Simulation summary

[HSE06+SOC] Cl5Pa [C2/c], conduction electrons (remark: The electrons are so heavy that they may hop rather than move in bands, which the calculation assumes): S (600 K, doping 1e+18 cm⁻³) = -827 μV K⁻¹, S (600 K, doping 1e+19 cm⁻³) = -628 μV K⁻¹, S (600 K, doping 1e+20 cm⁻³) = -430 μV K⁻¹, S (600 K, doping 1e+21 cm⁻³) = -226 μV K⁻¹